## amorphous SiO2 with 4.1 OH per nm², adsorbed product of the step O-H* + O-SnBr3* → (O)2SnBr2* + HBr (earlier: SnBr4 binds at O-H and loses Br as HBr), coverage 0.69 per nm²
r2SCAN on r2SCAN+rVV10 geometries results
remark: one small patch, and a learned potential made the glass; the surface is metastable, as it has a lower form; the product may have lower forms
shift of the vacuum level by the adsorbate (relative to the adsorbate-free surface): -0.19 eV

## hydroxylated monoclinic HfO2(-111), with 2.3 terminal OH and 2.3 bridging OH per nm², adsorbed product of the step O-H* + O-Zr(OH)3* → (O)2Zr(OH)2* + H2O (earlier: ZrCl4 binds at O-H and loses Cl as HCl, then H2O replaces the grafted group's Cl with OH, releasing HCl (three times)), coverage 0.76 per nm²
r2SCAN on r2SCAN+rVV10 geometries results
remark: the product may have lower forms
shift of the vacuum level by the adsorbate (relative to the adsorbate-free surface): -0.39 eV